Computed values

In3AlN4 in P-43m was studied in HISS, where its atomic volume equals 14 Å3/atom.